Compound & Symmetry & Theory & Remark & Average volume per atom [Å3/atom] \\
\hline
tetragonal Mn$_3$NiSn$_8$ & P422, #89 & DFT (PBEsol) & not the ground state & 18.6 \\